{"formula": "Sc₆CP₂Se₃", "sg": "C2/m", "xc": "DFT-r2SCAN", "elastic constant (C11) [GPa]": 188, "elastic constant (C12) [GPa]": 40.2, "elastic constant (C13) [GPa]": 50.7, "elastic constant (C22) [GPa]": 196, "elastic constant (C23) [GPa]": 69.2, "elastic constant (C33) [GPa]": 182}